Computed values

Within r2SCAN, Nb2ReTc (Fm-3m) is found to have a r2SCAN electron-phonon resistivity at 300 K in the lowest-resistivity direction of 4.52 μΩ-cm, a ρ_max/ρ_min over crystal directions in r2SCAN of 1, an electrical resistivity due to phonon scattering at 77 K, calculated with Ziman's formula and the r2SCAN functional of 0.50 μΩ-cm, a temperature coefficient of the phonon-limited resistivity at 300 K in r2SCAN of 0.381 % per K, a τ_Drude (300 K, r2SCAN) of 34.6 fs and a plasma energy ħω_p (r2SCAN) of 5.59 eV.

Within r2SCAN, VMoP2 (P-6m2) is found to have a r2SCAN electron-phonon resistivity at 300 K in the lowest-resistivity direction of 13.74 μΩ-cm, a ρ_max/ρ_min over crystal directions in r2SCAN of 1.54, an electrical resistivity due to phonon scattering at 77 K, calculated with Ziman's formula and the r2SCAN functional of 1.33 μΩ-cm, a phonon-limited temperature coefficient of resistivity α (300 K) of 0.42 % per K, a τ_Drude (300 K, r2SCAN) of 14.7 fs and a plasma energy ħω_p (r2SCAN) of 4.31 eV.

Ti5Si3O (P63/mcm) was studied in r2SCAN, where its r2SCAN electron-phonon resistivity at 300 K in the lowest-resistivity direction equals 28.56 μΩ-cm, its ρ_max/ρ_min over crystal directions in r2SCAN equals 2.77, its electrical resistivity due to phonon scattering at 77 K, calculated with Ziman's formula and the r2SCAN functional equals 4.26 μΩ-cm, its temperature coefficient of the phonon-limited resistivity at 300 K in r2SCAN equals 0.411 % per K, its τ_Drude (300 K, r2SCAN) equals 14.3 fs and its plasma energy ħω_p (r2SCAN) equals 2.63 eV.

LuTe (P63/mmc) was studied in r2SCAN, where its r2SCAN electron-phonon resistivity at 300 K in the lowest-resistivity direction equals 39.79 μΩ-cm, its ρ_max/ρ_min over crystal directions in r2SCAN equals 1.56, its electrical resistivity due to phonon scattering at 77 K, calculated with Ziman's formula and the r2SCAN functional equals 11.42 μΩ-cm, its temperature coefficient of the phonon-limited resistivity at 300 K in r2SCAN equals 0.34 % per K, its τ_Drude (300 K, r2SCAN) equals 7.2 fs and its plasma energy ħω_p (r2SCAN) equals 3.60 eV.